Calculations on adsorbed atomic Cl on Ru(0001) with 1 ML of H in fcc sites (surface coverage 0.99 nm⁻²) with r2SCAN on r2SCAN+rVV10 geometries yield a WF after adsorption of 5.01 eV.